Calculated properties

LAK on r²SCAN geometries gives an In atom (neighbours O at 2.13, 2.13, 2.18, 2.21 and 2.21 Å; H at 2.44 Å; nearest metal Zn at 3.13 Å; 1.96 Å from the defect) at an O vacancy holding one H (charge 0; as H on metal; the missing O was bonded to 3 In and 1 Ga; nearest metals Ga at 1.7 Å, In at 2.0 Å, In at 2.3 Å, In at 2.5 Å and Ga at 3.4 Å) in amorphous form of InGaZnO4 (remark: a learned potential made the glass; this form is never the stable one in HSE06) a s-like net spin within the atom's PAW radius of 0.009 electrons, an atomic p spin population (PAW sphere) of 0.005 electrons and a d-projected spin population within the atomic PAW sphere of 0.001 electrons.